Computed values

When a freestanding (11-20) thin film (t = 1.13 nm) of hexagonal molybdenum phosphide (space group No. 187) (7-atomic-layer slab, ordered Cl adsorption on the top side at a coverage of 5.6 × 10¹⁴ atoms/cm², conduction along [1-100] at 300 K) is calculated with RPBE on rescaled r2SCAN geometries (remark: not checked against measurements; functionals differ widely on its moments; the adsorbed atoms are so close that they probably repel and overlap; for the clean film: very sensitive to the Fermi level), the ballistic conductance normalised by that of the bare film for the same transport direction is 1.31.
When a freestanding (0001) thin film (t = 1.3 nm) of hexagonal tantalum mononitride (space group No. 187) (9-atomic-layer slab, Ta termination on both surfaces, ordered Cl overlayer adsorbed on the upper one at a coverage of 6.7 atoms/nm², 300 K, current ∥ [11-20]) is calculated with PBEsol on rescaled r2SCAN geometries (remark: not checked against measurements; a slightly lower magnetic state may exist; the adsorbed atoms are so close that they probably repel and overlap; for the clean film: functionals differ widely on its moments), the ballistic conductance normalised by that of the bare film for the same transport direction is 0.554.